Calculated properties

wurtzite GaN (P63mc), Zn on Ga's site, charge 0, spin 1/2, about Cs symmetry, nucleus: Ga with 4 N at 1.93 to 1.95 Å, 1.94 Å from the atom with the most spin, mean of 2 alike by DD-PBE0 on HSE06 geometries (remark: the isotropic part lacks core polarization) -> isotropic hf interaction constant a of ⁶⁹Ga -78.7 MHz, axial hyperfine coupling constant b of ⁶⁹Ga (with A∥ = a + 2b) 1.98 MHz
zinc-blende GaAs (F-43m), vacancy of Ga next to interstitial H, charge -1, spin 1/2, about Cs symmetry, nucleus: Ga with 4 As at 2.43 to 2.48 Å, 2.43 Å from the atom with the most spin, mean of 2 alike by PBEsol on HSE06 geometries (remark: probably depends on the cell's size; rough, as it's sensitive to the k-mesh; the isotropic part lacks core polarization) -> isotropic hf interaction constant a of ⁶⁹Ga -10.1 MHz, axial hyperfine coupling constant b of ⁶⁹Ga (with A∥ = a + 2b) 1.58 MHz
β-Ga2O3 (C2/m), P on O's site, charge 0, spin 1/2, on the O site with 3 Ga at a mean 1.91 Å, about Cs symmetry, nucleus: Ga with 4 O at 1.84 to 1.87 Å, 3.06 Å from the atom with the most spin, mean of 2 alike by DD-PBE0 on HSE06 geometries (remark: this charge is never the stable one; the isotropic part lacks core polarization) -> isotropic hf interaction constant a of ⁶⁹Ga -28.5 MHz, axial hyperfine coupling constant b of ⁶⁹Ga (with A∥ = a + 2b) 1.24 MHz
InGaZnO₄ (P2/m, no. 10), oxygen–indium divacancy, Ga and Zn ordered in rows, charge 0, spin 1/2, on the In site with 6 O at a mean 2.19 Å and the O site with 3 In and 1 Zn at a mean 2.12 Å, about Cs symmetry, nucleus: Ga with 5 O at 1.87 to 2.16 Å, 3.71 Å from the atom with the most spin, mean of 2 alike by PBEsol on HSE06 geometries (remark: the isotropic part lacks core polarization) -> isotropic hf interaction constant a of ⁶⁹Ga -8.83 MHz, axial hyperfine coupling constant b of ⁶⁹Ga (with A∥ = a + 2b) 0.22 MHz
GaP, native Ga interstitial, charge +2, spin 1/2, about Td symmetry, nucleus: Ga with 4 P at 2.33 to 2.47 Å and 1 Ga at 2.87 Å, 2.87 Å from the atom with the most spin, mean of 6 alike by PBEsol on HSE06 geometries (remark: the isotropic part lacks core polarization) -> isotropic hf interaction constant a of ⁶⁹Ga 121 MHz, axial hyperfine coupling constant b of ⁶⁹Ga (with A∥ = a + 2b) 3.37 MHz